Calculated properties

* 4H-SiC, nitrogen-oxygen pair (N_{i}–O_{C}): HSE06 (remark: O_C–N_i(+1) can rearrange into a lower defect; O_C–N_i(0) can rearrange into a lower defect; O_C–N_i can rearrange into a lower defect) donor level (+/0) above Ev 2.15 eV, donor level (+/0) below Ec 0.99 eV
* Sr0.312Ba2.688GeO (space group No. 62), random solid solution: r2SCAN+rVV10 average volume per atom 30 Å³/atom
* Sr4HfO6 (space group R-3c), (02-21) surface, ending in O over Sr2O (out of Sr2O2) and O and, on the other side, ending in O (out of Sr2O2) over O and Sr: r²SCAN surface energy averaged over both terminations 1.10 J/m2, E − E_VBM of occupied surface states 0.57 eV, unoccupied surface-state position below the conduction band edge 1.23 eV, average isotropic surface stress (positive = tensile) 0.8 N/m
* alpha-Ti2Se(100) surface, terminated by Se over TiSe: r²SCAN surface energy per unit area 1.1 J/m2
* bulk Janus 3R-MoSeS, sulfur vacancy (VS): DD-RSH-CAM acceptor level (0/−) above Ev 0.74 eV, acceptor level (0/−) below Ec 0.60 eV, double acceptor level (−/2−) above Ev 1.22 eV, double acceptor level (−/2−) below Ec 0.13 eV
* RbF·H2O (space group Pnma), (011) surface, ending in H over O, H and Rb, from the bulk band edges: HSE06 electron affinity -0.4 eV
* Mn2VGa(111) surface (space group No. 225), terminated by V over Mn: r²SCAN E_vac − EF 3.8 eV
* CaAlB3O7(110) surface (space group No. 67), terminated by a half layer of BO over O, from the bulk band edges: r²SCAN VBM depth below vacuum 8.3 eV
* Ba4B2ON4 (space group Cmce), (310) surface, ending in N over Ba, from the bulk band edges: HSE06 VBM depth below vacuum 3.0 eV
* CuB0.75In0.25Se2 (space group No. 122), random solid solution: r²SCAN alloy formation energy relative to the end members 48.3 meV/atom, regular solution parameter Ω 1.031 eV per shared site, calculated density 5.74 g/cm3, volume in excess of the Vegard's law prediction 0.2 %
* ordered Mg0.5Hg0.5O (space group No. 166), magnesium-on-mercury antisite (MgHg), at the chemical potentials of the host's decomposition phases: r2SCAN with HSE06 band edges defect formation energy at mid-gap 2.82 eV
* alpha-Cu2P2O7(10-1) surface, terminated by O over O (out of CuO), O (out of PO), P (out of PO), Cu (out of CuO) and O: r²SCAN local magnetic moment of the topmost Cu atoms 0.63 Bohr magnetons
* Cu2O(111) surface (space group No. 227), terminated by a half layer of Cu over O, from the bulk band edges: r²SCAN electron affinity 3.5 eV [observed: Cu2O (cuprite, Pn-3m): electron affinity = 3.1 eV (300 K, approximate)]
* ordered Mg0.2Cd0.8S (space group No. 82), neutral cadmium vacancy (VCd), at the Cd-rich extreme: r2SCAN+rVV10 defect formation energy 4.4 eV
* YNiSi2 (space group Cmcm), (001) surface, ending in YNiSi2 over YNiSi2: r²SCAN E_vac − EF 4.1 eV
* K2IrF6(01-11) surface (space group No. 164), terminated by 2 F over F, from the bulk band edges: HSE06 VBM depth below vacuum 7.7 eV
* Ba2CaC6O6N6 (space group No. 148), nitrogen vacancy (VN): r2SCAN with HSE06 band edges (remark: further charges may be stable) donor level (+/0) above Ev 3.11 eV, donor level (+/0) below Ec 2.92 eV, acceptor level (0/−) above Ev 4.32 eV, acceptor level (0/−) below Ec 1.71 eV
* B2 YRh(111) surface (space group No. 221), terminated by Rh over Y and, on the other side, terminated by Y over Rh: r²SCAN surface energy averaged over both terminations 1.58 J/m2, average isotropic surface stress (positive = tensile) 2.2 N/m
* Ir0.5Co1.5Al9 (space group No. 14), random solid solution: r²SCAN alloy formation energy relative to the end members 3.7 meV/atom, regular solution parameter Ω 0.108 eV per shared site, calculated density 4.28 g/cm3, volume in excess of the Vegard's law prediction 0.1 %
* CaY2ZrO6 (space group R3), F on O's site, site 9b at 0.06 0.67 0.27: r2SCAN with HSE06 band edges (remark: further charges may be stable) FWHM at 300 K of the luminescence from hole capture by a centre of charge 0 0.68 eV
* VO2 (space group Pbca), (001) surface, ending in O over O and V: r²SCAN local magnetic moment of the topmost V atoms 0.13 Bohr magnetons
* Ag2InGaO4 (space group P-3m1), (11-20) surface, ending in Ag2InGaO4 over Ag2InGaO4: r²SCAN surface energy per unit area 0.8 J/m2
* SrAl0.4Ga3.6O7 (space group No. 15), random solid solution: r²SCAN average volume per atom 14 Å³/atom
* Zr6N (space group P-31m), (10-10) surface, ending in 2 Zr over Zr2N: r²SCAN direction-averaged surface stress (tensile positive) 2.3 N/m